Relaxed structures from a DFT study of these cases:
- an O vacancy with added 2 H near the interface of HfO2/SiO2 on Si(001) (model 2)
- an O vacancy near the interface of HfO2/SiO2 on Si(001) (model 2)

They can include metastable forms and reference structures, such as a clean host or a free molecule. Learned potentials proposed many of the starting structures, and made any amorphous part.

A periodic cell (H6Hf33O129Si122, charge +2), relaxed in r2SCAN:
290
Lattice="10.8885 0 0 0 10.8885 0 -0.2638 -0.329 39.0348" pbc="T T T"
O 7.947 7.995 0.189
O 2.734 8.08 0.243
O 2.656 2.584 0.346
Si 9.018 9.187 0.53
Si 7.349 1.638 0.605
Si 1.649 6.898 0.556
Si 1.563 1.432 0.712
Si 8.966 3.452 0.686
Si 6.831 6.889 0.651
Si 3.84 9.203 0.705
Si 3.74 3.723 0.77
Si 10.773 8.03 1.704
Si 5.459 2.532 1.828
Si 10.76 2.547 1.931
Si 8.021 5.246 1.885
Si 2.612 5.325 2.043
Si 2.665 10.737 2.014
Si 8.087 10.773 2.018
Si 5.36 8.046 2.053
Si 9.456 6.65 3.172
Si 1.21 9.347 3.232
Si 4.085 1.216 3.284
Si 6.686 3.927 3.297
Si 1.198 3.955 3.314
Si 9.509 1.165 3.363
Si 4.014 6.645 3.375
Si 6.691 9.448 3.37
Si 2.654 2.587 4.605
Si 8.088 2.566 4.639
Si 2.595 8.022 4.635
Si 8.105 8.016 4.6
Si 5.356 5.266 4.701
Si 10.754 5.326 4.656
Si 10.834 10.69 4.696
Si 5.339 10.766 4.739
Si 1.318 1.204 5.99
Si 6.733 1.234 6.04
Si 3.978 3.925 6.039
Si 9.419 3.941 6.016
Si 1.257 6.662 6.01
Si 6.739 6.659 5.991
Si 3.95 9.374 6.028
Si 9.438 9.355 6.028
Si 10.821 2.565 7.336
Si 5.37 2.585 7.393
Si 2.62 5.308 7.378
Si 8.068 5.305 7.378
Si 5.346 8.002 7.351
Si 10.802 8.008 7.386
Si 2.625 10.744 7.399
Si 8.073 10.733 7.381
Si 4.012 1.21 8.726
Si 9.447 1.223 8.716
Si 1.266 3.934 8.722
Si 9.43 6.658 8.734
Si 6.7 9.357 8.724
Si 6.718 3.962 8.761
Si 3.986 6.664 8.751
Si 1.256 9.376 8.754
Si 2.661 2.587 10.059
Si 8.124 2.613 10.096
Si 5.347 5.308 10.127
Si 10.778 5.29 10.074
Si 2.633 8.036 10.127
Si 8.064 8.003 10.098
Si 5.349 10.721 10.077
Si 10.745 10.714 10.089
Si 1.27 1.202 11.34
Si 6.754 1.199 11.368
Si 1.225 6.643 11.433
Si 4.009 3.918 11.475
Si 9.467 3.983 11.52
Si 6.717 6.663 11.494
Si 4.01 9.397 11.496
Si 9.382 9.362 11.497
Si 0.029 2.576 12.747
Si 2.575 -0.094 12.756
Si 5.423 2.493 12.759
Si 2.607 5.309 12.775
Si 10.743 7.971 12.834
Si 8 10.758 12.829
Si 8.065 5.321 12.927
Si 5.404 8.055 12.865
Si 9.518 1.22 14.036
Si 3.946 1.262 14.108
Si 3.983 6.667 14.107
Si 1.252 9.373 14.09
Si 1.396 3.844 14.207
Si 6.657 3.891 14.22
Si 6.622 9.508 14.326
Si 9.309 6.776 14.368
Si 10.668 5.103 15.277
Si 8.333 2.69 15.394
Si 3.389 3.136 15.445
Si 4.917 4.95 15.364
Si 2.759 8.172 15.406
Si 10.659 10.585 15.412
Si 4.825 10.54 15.575
Si 8.242 8.55 15.726
H 9.371 3.847 15.75
O 3.811 9.305 15.968
O 9.437 9.647 16.04
H 0.401 0.366 16.586
O 1.961 7.391 16.589
H 8.696 0.874 16.723
O 0.338 5.269 16.77
H 5.256 5.278 16.776
O 8.23 1.708 16.935
O 5.068 0.427 16.998
O 3.787 2.728 17.004
O 7.535 8.367 17.193
Si 1.126 6.429 17.582
Si 4.649 1.709 17.919
O -0.04 7.297 18.256
O 6.141 2.159 18.492
O 2.134 5.604 18.535
O 7.527 10.713 18.548
Si 7.584 1.436 18.607
Si 7.547 9.073 18.669
O 3.819 7.472 19.052
O 3.656 1.534 19.189
O 8.898 8.641 19.418
O 4.174 10.004 19.381
O 6.281 8.508 19.506
O 8.663 2.058 19.583
Si 3.06 6.196 19.727
Si 10.318 7.882 19.674
Si 4.696 8.56 19.874
O 4.22 5.227 20.248
Si 3.634 0.34 20.269
O 0.578 8.763 20.302
O 10.461 3.848 20.57
O 9.913 6.593 20.623
O 6.819 5.776 20.842
O 2.207 -0.088 20.933
Si 9.678 2.451 20.889
O 1.999 6.552 20.919
O 10.731 1.184 21.038
Si 5.418 5.139 21.345
O 4.199 8.399 21.416
O 4.587 0.675 21.508
O 5.52 3.581 21.716
O 6.978 10.446 21.701
Hf 8.265 6.669 21.841
Hf 1.941 8.503 21.776
Hf 0.273 5.254 21.899
Si 1.022 0.556 21.956
O 8.746 2.493 22.208
O 9.119 8.622 22.225
Si 5.706 0.201 22.534
O 6.837 7.971 22.695
Si 7.736 9.366 22.669
O 0.676 10.018 22.7
O 5.073 5.814 22.825
O 9.266 5.429 22.934
O 1.697 1.569 22.963
O 0.037 3.648 23.035
O 0.576 7.364 22.999
O 2.045 5.039 23.158
O 6.127 1.476 23.449
O 2.93 8.204 23.563
Hf 5.432 3.464 23.663
Hf 4.936 7.724 23.699
O 5.416 9.977 23.704
Hf 9.162 3.353 23.979
O 8.214 10.117 24.018
Hf 10.366 8.894 24.096
Hf 1.652 3.198 24.154
O 3.692 2.76 24.33
O 7.223 3.991 24.28
Hf 1.961 6.58 24.523
O 8.944 7.757 25.011
Hf 6.736 0.368 25.239
O -0.094 2.429 25.237
O 3.824 6.547 25.212
O 8.296 1.864 25.284
O 0.629 5.228 25.343
O 6.161 7.496 25.336
O 0.113 10.279 25.448
O 0.655 7.84 25.642
O 5.225 4.334 25.869
O 9.102 4.486 25.941
O 5.845 1.932 26.101
Hf 9.966 6.349 26.147
O 2.084 3.387 26.164
Hf 9.832 0.843 26.312
Hf 7.182 3.588 26.413
Hf 3.923 2.663 26.453
Hf 7.467 8.541 26.546
O 5.749 10.012 26.461
O 8.248 10.457 26.531
Hf 5.166 6.237 26.794
Hf 0.253 3.721 27.057
O 3.314 0.868 27.195
Hf 1.253 9.472 27.214
O 3.116 8.694 27.304
O 6.859 5.219 27.544
O 8.943 7.522 27.523
O 9.739 2.345 27.7
O 0.059 0.064 27.912
O -0.135 5.57 27.876
O 6.203 7.742 27.905
Hf 4.534 10.034 28.163
O 7.231 2.767 28.301
O 3.812 6.073 28.258
O 3.874 3.351 28.353
O 1.135 2.686 28.532
O 0.753 8.059 28.519
O 6.473 10.038 29.113
Hf 2.837 1.691 29.166
O 2.356 10.217 29.173
Hf 9.924 7.118 29.33
Hf 2.726 7.583 29.258
O 4.646 0.799 29.376
Hf 10.48 1.377 29.468
Hf 7.176 4.46 29.541
O 8.609 0.706 29.611
Hf 6.614 1.238 29.572
O 8.891 5.411 29.746
O 4.408 8.548 29.696
Hf 4.108 4.631 30.023
O 5.904 5.954 30.006
Hf 6.354 8.046 29.981
O 8.5 8.35 30.129
O 5.677 3.132 30.28
O 1.423 1.22 30.527
O 2.694 5.932 30.521
O 2.91 3.138 30.834
O 10.486 10.402 30.79
O -0.16 6.432 31.024
O 10.466 2.835 31.051
O 1.862 8.192 31.055
Hf 1.614 10.161 31.193
Hf 8.509 10.268 31.238
O 7.854 3.793 31.387
O 7.042 1.078 31.506
Hf 9.7 4.707 31.587
O 6.736 9.215 31.694
Hf 1.362 2.687 32.037
O 3.368 10.407 32.045
O 4.93 4.666 32.152
Hf 6.164 2.822 32.337
Hf 1.565 6.51 32.255
O 0.813 4.565 32.492
O 5.449 7.353 32.517
O 1.098 0.693 32.919
O 4.755 1.549 32.949
Si 4.766 5.969 33.132
Si 6.175 8.692 33.133
O 8.858 10.314 33.209
Si 4.184 0.094 33.306
O 9.01 5.391 33.29
O 3.212 6.265 33.35
O 0.592 7.611 33.581
O 5.237 9.83 33.783
O 6.615 3.325 34.184
O 7.404 8.401 34.157
Si 1.649 0.887 34.428
O 1.583 2.588 34.377
O 5.635 5.764 34.471
O 3.132 0.307 34.566
Si 8.549 9.513 34.579
Si 9.256 5.151 34.855
O 10.195 3.811 35.002
Si 0.048 7.649 35.084
Si 6.427 4.55 35.193
O 9.911 8.898 35.227
Si 0.809 3.558 35.514
O 10.068 6.358 35.528
O 0.728 0.382 35.644
O 1.652 4.893 35.739
O 7.894 4.999 35.704
O 7.896 10.391 35.8
O 1.349 7.553 36.093
O 5.505 4.258 36.491
Si 1.942 6.169 36.711
O 0.74 2.663 36.863
O 3.558 6.19 36.912
Si 0.216 1.131 36.992
O 9.504 1.1 37.102
Si 8.337 -0.016 37.269
Si 4.69 5.19 37.517
O 7.103 0.673 38.1
O 1.162 5.879 38.129
O 8.981 9.655 38.159
O 0.835 0.453 38.322
H 9.084 3.524 38.343
O 5.754 6.065 38.374
O 3.933 4.125 38.453
H 4.207 9.471 38.537

A periodic cell (H6Hf33O129Si122, charge +2), relaxed in r2SCAN:
290
Lattice="10.8885 0 0 0 10.8885 0 -0.2638 -0.329 39.0348" pbc="T T T"
O 7.948 7.98 0.198
O 2.738 8.069 0.249
O 2.664 2.567 0.354
Si 1.653 6.885 0.534
Si 9.017 9.177 0.507
Si 7.356 1.629 0.578
Si 6.828 6.871 0.632
Si 1.569 1.411 0.69
Si 8.977 3.446 0.659
Si 3.848 9.192 0.684
Si 3.741 3.714 0.754
Si 10.776 8.018 1.713
Si 5.466 2.513 1.833
Si 10.761 2.535 1.924
Si 8.027 5.228 1.879
Si 2.61 5.314 2.046
Si 2.673 10.719 2.011
Si 8.086 10.763 2.015
Si 5.36 8.032 2.053
Si 9.458 6.632 3.159
Si 1.215 9.335 3.224
Si 4.089 1.198 3.273
Si 1.203 3.936 3.301
Si 6.691 3.914 3.288
Si 9.51 1.151 3.352
Si 4.014 6.63 3.367
Si 6.699 9.427 3.356
Si 8.087 2.55 4.648
Si 2.658 2.567 4.615
Si 2.594 8.008 4.646
Si 8.111 7.992 4.611
Si 5.359 5.246 4.705
Si 10.757 5.309 4.657
Si 5.348 10.75 4.741
Si 10.834 10.674 4.701
Si 1.316 1.186 5.991
Si 6.734 1.217 6.042
Si 3.982 3.908 6.039
Si 9.425 3.923 6.007
Si 1.257 6.643 6.01
Si 6.739 6.637 5.992
Si 9.443 9.335 6.027
Si 3.958 9.358 6.021
Si 10.82 2.55 7.35
Si 5.366 2.565 7.415
Si 2.62 5.286 7.392
Si 8.073 5.278 7.386
Si 5.348 7.985 7.362
Si 10.801 7.987 7.408
Si 2.628 10.722 7.406
Si 8.081 10.716 7.393
Si 4.004 1.185 8.737
Si 9.452 1.205 8.723
Si 1.264 3.914 8.73
Si 9.433 6.621 8.741
Si 6.706 9.339 8.723
Si 6.731 3.933 8.767
Si 3.991 6.643 8.752
Si 1.265 9.358 8.761
Si 2.644 2.557 10.085
Si 8.13 2.583 10.128
Si 5.357 5.287 10.131
Si 10.779 5.257 10.109
Si 2.633 8.008 10.144
Si 8.064 7.976 10.102
Si 5.358 10.704 10.093
Si 10.758 10.703 10.112
Si 1.244 1.206 11.391
Si 6.754 1.172 11.394
Si 4.013 3.893 11.459
Si 1.225 6.625 11.451
Si 6.73 6.633 11.495
Si 9.389 9.333 11.477
Si 4.013 9.378 11.495
Si 9.466 3.948 11.555
Si 2.588 -0.106 12.778
Si 5.441 2.515 12.78
Si 2.61 5.266 12.775
Si 8.03 10.715 12.839
Si 0 2.548 12.86
Si 8.071 5.313 12.943
Si 5.412 8.029 12.869
Si 10.737 7.961 12.853
Si 3.979 1.242 14.104
Si 9.465 1.181 14.124
Si 4.001 6.615 14.078
Si 1.246 9.374 14.088
Si 1.404 3.873 14.245
Si 6.745 3.854 14.247
Si 6.634 9.461 14.32
Si 9.366 6.715 14.361
Si 4.968 4.917 15.338
H 6.71 1.112 15.356
Si 10.557 4.946 15.391
Si 2.75 8.114 15.364
Si 7.812 2.111 15.491
Si 3.419 3.116 15.461
Si 10.645 10.552 15.457
H 9.507 3.909 15.582
Si 4.821 10.493 15.6
Si 8.269 8.473 15.724
O 3.809 9.238 15.909
O 9.518 9.486 16.001
O 1.966 7.322 16.533
H 0.413 0.302 16.627
H 5.273 5.29 16.746
O 0.293 5.244 16.849
O 4.937 0.344 17.042
O 3.803 2.702 17.008
O 8.227 2.083 17.071
O 7.544 8.331 17.181
Si 1.121 6.41 17.573
Si 4.628 1.665 17.958
O 0.013 7.357 18.242
O 7.575 -0.151 18.428
Si 7.642 1.49 18.491
O 6.094 2.059 18.549
O 2.15 5.622 18.536
Si 7.573 9.126 18.625
O 3.86 7.479 19.068
O 3.584 1.523 19.2
O 8.909 8.66 19.399
O 4.164 10.002 19.431
O 6.311 8.563 19.489
O 8.625 2.012 19.645
Si 3.071 6.214 19.727
Si 10.332 7.915 19.651
Si 4.737 8.569 19.892
Si 3.624 0.35 20.297
O 4.203 5.217 20.257
O 0.574 8.794 20.319
O 10.444 3.83 20.595
O 9.931 6.612 20.592
O 6.803 5.815 20.805
Si 9.649 2.42 20.881
O 2.006 6.58 20.915
O 2.214 -0.104 20.986
O 10.735 1.177 21.05
Si 5.427 5.142 21.319
O 4.25 8.378 21.44
O 4.58 0.709 21.527
O 5.562 3.586 21.693
O 6.982 10.477 21.717
Hf 8.267 6.698 21.786
Hf 1.942 8.521 21.77
Hf 0.258 5.254 21.869
Si 1.013 0.56 21.976
O 8.766 2.468 22.242
O 9.118 8.644 22.226
Si 5.709 0.236 22.542
O 6.838 7.982 22.678
Si 7.729 9.381 22.67
O 0.668 10.026 22.726
O 5.09 5.789 22.823
O 9.236 5.447 22.889
O 1.684 1.582 22.981
O 0.573 7.377 22.999
O 0.027 3.695 23.067
O 2.048 5.05 23.147
O 6.116 1.506 23.474
Hf 5.429 3.521 23.638
O 2.932 8.214 23.56
Hf 4.936 7.732 23.664
O 5.42 10 23.708
Hf 9.151 3.358 23.973
O 8.199 10.103 24.041
Hf 10.362 8.894 24.08
Hf 1.648 3.214 24.152
O 3.702 2.792 24.326
O 7.216 4.003 24.297
Hf 1.962 6.584 24.504
O 8.944 7.747 25.011
Hf 6.723 0.379 25.242
O -0.102 2.434 25.238
O 3.824 6.542 25.196
O 8.286 1.872 25.295
O 6.158 7.498 25.316
O 0.644 5.235 25.357
O 0.104 10.278 25.447
O 0.658 7.846 25.646
O 5.225 4.336 25.878
O 9.106 4.492 25.955
Hf 9.972 6.352 26.144
O 5.85 1.92 26.165
O 2.077 3.372 26.167
Hf 9.827 0.844 26.303
Hf 3.929 2.674 26.437
Hf 7.181 3.586 26.417
Hf 7.482 8.543 26.506
O 5.745 10.007 26.458
O 8.243 10.464 26.539
Hf 5.167 6.248 26.771
Hf 0.247 3.722 27.049
O 3.314 0.875 27.198
Hf 1.24 9.461 27.186
O 3.112 8.707 27.296
O 8.948 7.528 27.52
O 6.851 5.219 27.552
O 9.739 2.339 27.7
O 0.063 0.059 27.908
O -0.137 5.574 27.884
O 6.222 7.745 27.88
Hf 4.53 10.053 28.146
O 7.253 2.781 28.32
O 3.871 3.365 28.346
O 3.819 6.09 28.255
O 1.129 2.696 28.534
O 0.759 8.06 28.518
O 6.477 10.053 29.109
Hf 2.839 1.708 29.151
Hf 2.735 7.602 29.249
O 2.362 10.209 29.182
Hf 9.936 7.113 29.313
O 4.645 0.81 29.377
Hf 10.485 1.378 29.452
Hf 7.174 4.473 29.538
O 8.611 0.71 29.622
Hf 6.614 1.247 29.565
O 4.421 8.559 29.682
O 8.892 5.414 29.752
Hf 6.37 8.059 29.932
Hf 4.11 4.649 30.006
O 5.905 5.973 30.014
O 8.515 8.361 30.113
O 5.671 3.148 30.279
O 1.428 1.228 30.516
O 2.699 5.944 30.522
O 2.908 3.157 30.825
O 10.492 10.398 30.792
O 10.468 2.843 31.041
O -0.163 6.432 31.027
O 1.866 8.193 31.059
Hf 1.624 10.162 31.17
Hf 8.514 10.254 31.213
O 7.848 3.801 31.397
O 7.021 1.08 31.505
Hf 9.695 4.706 31.583
O 6.744 9.182 31.69
Hf 1.365 2.694 32.017
O 3.369 10.405 32.052
O 4.929 4.675 32.162
Hf 1.563 6.506 32.24
Hf 6.157 2.826 32.324
O 0.806 4.563 32.501
O 5.399 7.363 32.579
O 1.1 0.703 32.91
O 4.729 1.573 32.955
Si 6.166 8.695 33.13
Si 4.741 5.962 33.155
O 8.865 10.303 33.197
Si 4.185 0.105 33.301
O 9.012 5.387 33.302
O 3.182 6.23 33.382
O 0.584 7.601 33.583
O 5.26 9.864 33.78
O 6.628 3.308 34.185
O 7.393 8.398 34.164
Si 1.652 0.884 34.413
O 1.586 2.583 34.388
O 5.607 5.739 34.5
O 3.13 0.3 34.572
Si 8.548 9.503 34.556
Si 9.253 5.145 34.861
O 10.187 3.8 35.028
Si 0.038 7.639 35.078
Si 6.43 4.53 35.186
O 9.898 8.885 35.235
Si 0.808 3.547 35.509
O 10.071 6.346 35.546
O 0.721 0.377 35.631
O 1.656 4.878 35.741
O 7.889 4.995 35.715
O 7.903 10.397 35.782
O 1.342 7.55 36.097
O 5.518 4.226 36.503
Si 1.941 6.163 36.687
O 0.746 2.655 36.871
O 3.557 6.183 36.912
Si 0.222 1.125 36.974
O 9.51 1.095 37.125
Si 8.343 -0.023 37.242
Si 4.692 5.176 37.492
O 7.104 0.655 38.089
O 1.167 5.866 38.12
O 8.975 9.643 38.147
O 0.845 0.435 38.307
H 9.098 3.529 38.321
O 5.749 6.059 38.363
O 3.936 4.124 38.452
H 4.212 9.453 38.512

A periodic cell (H6Hf33O129Si122), relaxed in r2SCAN:
290
Lattice="10.8885 0 0 0 10.8885 0 -0.2638 -0.329 39.0348" pbc="T T T"
O 7.945 7.977 0.176
O 2.737 8.057 0.236
O 2.657 2.564 0.334
Si 9.016 9.168 0.538
Si 7.345 1.62 0.621
Si 1.645 6.882 0.573
Si 1.566 1.413 0.72
Si 8.965 3.429 0.702
Si 6.834 6.871 0.661
Si 3.839 9.179 0.718
Si 3.738 3.703 0.776
Si 10.77 8.012 1.712
Si 5.454 2.514 1.834
Si 10.762 2.522 1.941
Si 8.021 5.228 1.891
Si 2.611 5.302 2.047
Si 2.664 10.716 2.019
Si 8.084 10.749 2.022
Si 5.361 8.023 2.062
Si 9.456 6.628 3.181
Si 1.211 9.326 3.241
Si 4.085 1.194 3.292
Si 1.2 3.932 3.324
Si 6.686 3.906 3.304
Si 9.509 1.137 3.371
Si 4.015 6.618 3.382
Si 6.692 9.424 3.38
Si 8.086 2.54 4.643
Si 2.655 2.564 4.616
Si 2.595 7.996 4.641
Si 8.106 7.992 4.61
Si 5.356 5.24 4.71
Si 10.755 5.303 4.661
Si 5.34 10.743 4.744
Si 10.833 10.664 4.707
Si 1.318 1.18 6
Si 6.731 1.211 6.05
Si 9.42 3.913 6.016
Si 1.258 6.638 6.02
Si 6.74 6.632 6
Si 3.952 9.348 6.031
Si 9.439 9.327 6.04
Si 3.979 3.9 6.051
Si 10.818 2.543 7.342
Si 5.366 2.557 7.41
Si 2.618 5.281 7.387
Si 8.07 5.269 7.38
Si 5.345 7.978 7.355
Si 10.803 7.98 7.401
Si 2.627 10.714 7.403
Si 8.076 10.711 7.387
Si 4.004 1.177 8.741
Si 9.452 1.197 8.725
Si 1.265 3.905 8.731
Si 9.433 6.613 8.739
Si 6.703 9.332 8.725
Si 6.727 3.928 8.772
Si 3.99 6.636 8.755
Si 1.262 9.353 8.766
Si 2.642 2.549 10.074
Si 8.132 2.579 10.114
Si 5.352 5.278 10.123
Si 10.778 5.251 10.095
Si 2.636 8.006 10.134
Si 8.066 7.967 10.084
Si 5.356 10.696 10.084
Si 10.753 10.694 10.102
Si 1.243 1.192 11.387
Si 6.76 1.165 11.388
Si 1.228 6.616 11.443
Si 4.011 3.881 11.459
Si 6.73 6.629 11.486
Si 9.387 9.319 11.475
Si 4.014 9.373 11.499
Si 9.469 3.943 11.551
Si -0.001 2.541 12.841
Si 5.442 2.502 12.759
Si 2.608 5.257 12.761
Si 10.74 7.951 12.835
Si 8.03 10.703 12.819
Si 2.586 10.777 12.763
Si 8.068 5.306 12.922
Si 5.418 8.021 12.851
Si 3.979 1.237 14.1
Si 9.463 1.172 14.11
Si 4 6.612 14.064
Si 1.247 9.362 14.082
Si 6.74 3.849 14.23
Si 1.393 3.872 14.241
Si 6.637 9.455 14.318
Si 9.362 6.71 14.35
Si 4.956 4.9 15.312
Si 2.767 8.12 15.337
H 6.715 1.114 15.371
Si 3.402 3.108 15.43
Si 10.554 4.951 15.37
Si 10.638 10.541 15.432
Si 7.818 2.117 15.464
H 9.507 3.916 15.597
Si 4.833 10.491 15.57
Si 8.272 8.464 15.693
O 3.817 9.241 15.916
O 9.515 9.48 16.018
O 2.012 7.326 16.545
H 0.406 0.294 16.604
H 5.257 5.263 16.727
O 0.281 5.267 16.844
O 4.955 0.323 17.043
O 3.797 2.694 16.997
O 8.233 2.088 17.064
O 7.559 8.32 17.181
Si 1.131 6.423 17.539
Si 4.633 1.657 17.918
O 0.041 7.393 18.23
O 7.596 -0.151 18.448
Si 7.641 1.494 18.463
O 6.092 2.051 18.55
O 2.121 5.629 18.554
Si 7.581 9.124 18.6
O 3.877 7.461 19.091
O 3.597 1.517 19.187
O 8.895 8.638 19.426
O 6.322 8.572 19.499
O 4.147 9.981 19.451
O 8.614 2.021 19.644
Si 10.344 7.929 19.625
Si 3.058 6.209 19.724
Si 4.753 8.561 19.898
Si 3.63 0.356 20.282
O 4.17 5.197 20.279
O 0.566 8.811 20.333
O 10.451 3.824 20.608
O 9.958 6.618 20.573
O 6.778 5.83 20.789
Si 9.641 2.414 20.864
O 2.007 6.596 20.928
O 2.221 -0.092 20.995
O 10.731 1.173 21.041
Si 5.414 5.142 21.311
O 4.58 0.714 21.524
O 4.273 8.371 21.456
O 5.574 3.59 21.696
Hf 8.264 6.729 21.721
O 6.99 10.497 21.731
Hf 0.25 5.272 21.847
Hf 1.948 8.536 21.757
Si 1.013 0.571 21.969
O 8.779 2.463 22.245
O 9.123 8.664 22.241
Si 5.707 0.251 22.541
O 6.841 7.992 22.668
Si 7.728 9.392 22.677
O 0.675 10.043 22.736
O 9.203 5.473 22.841
O 5.087 5.784 22.826
O 1.663 1.613 22.971
O 0.573 7.392 23.004
O 0.011 3.751 23.097
O 2.051 5.061 23.15
O 6.105 1.521 23.48
Hf 5.419 3.546 23.637
Hf 4.934 7.743 23.645
O 2.932 8.229 23.559
O 5.417 10.015 23.71
Hf 9.135 3.368 23.965
Hf 10.367 8.902 24.073
O 8.182 10.104 24.061
Hf 1.638 3.234 24.153
O 3.695 2.811 24.328
O 7.208 4.017 24.301
Hf 1.963 6.597 24.498
O 8.951 7.76 25.019
Hf 6.712 0.392 25.242
O -0.111 2.445 25.239
O 3.826 6.556 25.192
O 8.279 1.885 25.297
O 6.157 7.517 25.309
O 0.655 5.253 25.374
O 0.096 10.29 25.451
O 0.663 7.862 25.65
O 5.221 4.352 25.884
O 9.106 4.51 25.952
O 5.845 1.936 26.173
O 2.068 3.374 26.17
Hf 9.977 6.368 26.151
Hf 9.82 0.858 26.307
Hf 3.924 2.691 26.439
Hf 7.178 3.601 26.417
Hf 7.484 8.559 26.499
O 5.735 10.022 26.458
O 8.234 10.483 26.551
Hf 5.169 6.269 26.767
Hf 0.242 3.734 27.051
O 3.312 0.893 27.2
Hf 1.235 9.476 27.185
O 3.107 8.728 27.296
O 6.854 5.237 27.547
O 8.95 7.547 27.521
O 9.737 2.353 27.703
O 0.06 0.075 27.91
O -0.141 5.583 27.892
O 6.229 7.762 27.879
Hf 4.525 10.073 28.15
O 3.819 6.112 28.247
O 7.253 2.797 28.319
O 3.863 3.384 28.347
O 1.124 2.71 28.539
O 0.755 8.077 28.518
O 6.468 10.072 29.108
Hf 2.835 1.724 29.158
Hf 2.731 7.617 29.248
O 2.363 10.233 29.185
Hf 9.93 7.135 29.321
O 4.645 0.833 29.377
Hf 10.483 1.391 29.462
Hf 7.172 4.491 29.538
O 8.61 0.725 29.622
Hf 6.616 1.264 29.568
O 4.418 8.574 29.678
O 8.884 5.439 29.755
Hf 6.369 8.081 29.937
Hf 4.107 4.664 30.009
O 5.902 5.991 30.006
O 8.512 8.382 30.118
O 5.671 3.164 30.273
O 1.429 1.244 30.525
O 2.692 5.959 30.51
O 2.908 3.171 30.829
O 10.491 10.42 30.796
O -0.163 6.451 31.024
O 10.465 2.849 31.054
O 1.865 8.211 31.056
Hf 1.624 10.181 31.185
Hf 8.512 10.284 31.239
O 7.851 3.81 31.386
O 7.03 1.098 31.506
Hf 9.698 4.723 31.584
O 6.743 9.212 31.686
Hf 1.364 2.707 32.035
O 3.376 10.415 32.048
O 4.932 4.694 32.15
Hf 1.563 6.526 32.249
Hf 6.157 2.849 32.329
O 0.811 4.582 32.487
O 5.416 7.383 32.55
O 1.109 0.71 32.915
O 4.736 1.583 32.934
Si 4.757 5.986 33.144
Si 6.176 8.712 33.129
O 8.855 10.327 33.212
Si 4.189 0.12 33.3
O 9.007 5.4 33.29
O 3.198 6.259 33.356
O 0.593 7.615 33.585
O 5.262 9.876 33.774
O 6.611 3.335 34.178
O 7.404 8.41 34.151
Si 1.654 0.902 34.427
O 1.581 2.602 34.377
O 5.629 5.769 34.477
O 3.14 0.327 34.563
Si 8.549 9.521 34.583
Si 9.251 5.157 34.856
O 10.19 3.817 34.998
Si 0.05 7.651 35.09
Si 6.419 4.552 35.198
O 9.914 8.903 35.22
Si 0.802 3.564 35.52
O 10.06 6.365 35.526
O 0.736 0.388 35.638
O 1.641 4.899 35.741
O 7.888 5.004 35.701
O 7.894 10.387 35.806
O 1.348 7.55 36.097
O 5.496 4.25 36.489
Si 1.939 6.167 36.728
O 0.731 2.661 36.86
O 3.557 6.178 36.913
Si 0.218 1.124 36.997
O 9.506 1.083 37.092
Si 8.338 -0.029 37.282
Si 4.686 5.176 37.531
O 7.105 0.664 38.102
O 1.153 5.871 38.133
O 8.983 9.637 38.158
O 0.841 0.443 38.316
H 9.078 3.491 38.352
O 3.925 4.104 38.447
O 5.756 6.048 38.375
H 4.206 9.444 38.546
